Task: estimate the HSE result for MnFePt2Ni8 (C2/m).
Answer: calculated VBM–CBM gap 0.0 eV

Q: What does BEEF-vdW give for molybdenum diarsenide (P-6m2) (at the lattice parameters of CrAs2)?
A: The lowest optical phonon frequency at Γ (imaginary shown as negative) is 178.9 1/cm.

Task: estimate the HSE result for B20 manganese monogermanide (at 15 GPa) (remark: doubtful).
Answer: lowest optical phonon frequency at Γ (imaginary shown as negative) 102.8 1/cm

Task: estimate the GGA-PBEsol result for Ga4Sb3As (P3m1).
Answer: near-Fermi-level density of states (DOS, window half-width ≈ 0.2 eV) 0.039 states/eV per atom